Simulation summary

crystal; space group; theory; remark; La₆CoSn₂–Ce₆CoSn₂ mixing energy (P-62m endmembers as reference) [meV/atom]
LaCe5CoSn2; Amm2; AM05+SOC; doubtful: it includes the strain energy of another functional's geometry; 15.48